AM05 predicts that rhombohedral SrSiAs (space group R3) has a density of states within about 0.4 eV of the Fermi level of 0.411 states/eV per atom. LDA (VWN) predicts that trigonal Ta3Mo2CrN6 (space group P3m1) ((0001) biaxial strain, ε = +1%) has a density of states within about 0.4 eV of the Fermi level of 0.450 states/eV per atom. DFT-LDA gives klockmannite CuSe (space group P63/mmc) a density of states within about 0.4 eV of the Fermi level of 0.326 states/eV per atom. LAK predicts that tetragonal TaWO4 (space group P-421m) (uniaxial [100] strain of +1.5%) has a density of states within about 0.4 eV of the Fermi level of 0.341 states/eV per atom. GFN1-xTB (tight binding) predicts that trigonal ordered Sn0.25Si1.25Ge0.5C (space group P3m1) ((10-10) biaxial strain, ε = -1.5%) has a density of states within about 0.4 eV of the Fermi level of 0.080 states/eV per atom, an energy relative to the unstrained cell of 5.698 meV/atom and a mean in-plane stress, positive in tension of -4.189 GPa. GGA-PBEsol predicts that IrCS4 (space group P21/c) has a density of states within about 0.4 eV of the Fermi level of 0.136 states/eV per atom. DFT-LDA predicts that trigonal HfTiTaN3 (space group P-3m1) ((0001) biaxial strain, ε = -1.5%) has a density of states within about 0.4 eV of the Fermi level of 0.363 states/eV per atom and a mean in-plane stress, positive in tension of -8.151 GPa. GGA-PBEsol gives hexagonal MoHf2C3 (space group P63mc) a density of states within about 0.4 eV of the Fermi level of 0.657 states/eV per atom. GGA-PBEsol predicts that hexagonal CeYCo6B4 (space group P6/mmm) (+3% biaxial (0001) strain at constant perpendicular cell length) has a density of states within about 0.4 eV of the Fermi level of 0.692 states/eV per atom and a mean in-plane stress, positive in tension of 13.61 GPa. GGA-PBEsol predicts that TaSiC2 (space group P3m1) has a density of states within about 0.4 eV of the Fermi level of 0.287 states/eV per atom. PBE+D3(BJ) predicts that monoclinic Sn5SbAs6 (space group Cm) ((100) biaxial strain, ε = -1%) has a density of states within about 0.4 eV of the Fermi level of 0.391 states/eV per atom. GGA-PBE predicts that monoclinic ordered W0.25Mo0.75N (space group P2/m) (remark: doubtful: the cells may differ in a second way, such as a distortion that only some of them made, so their differences needn't come from the stated change) has a density of states within about 0.4 eV of the Fermi level of 0.474 states/eV per atom and an energy relative to the P63mc order of 11.00 meV/atom. RPBE gives trigonal Ti3Nb3Al2C4 (space group P-3m1) ((10-10) biaxial strain, ε = +3%) a density of states within about 0.4 eV of the Fermi level of 0.339 states/eV per atom. WC predicts that monoclinic Sb4P3I3 (space group Pm) (P = 4 GPa) has a density of states within about 0.4 eV of the Fermi level of 0.274 states/eV per atom. RPBE+SOC predicts that SnPbSi4Ge6 (space group Pm) (-3% biaxial strain in the (010) plane) has a density of states within about 0.4 eV of the Fermi level of 0.055 states/eV per atom. GGA-PBE predicts that trigonal CdPtSe2 (space group P-3m1) (cell parameters taken from MnPtSe2) has a density of states within about 0.4 eV of the Fermi level of 0.540 states/eV per atom.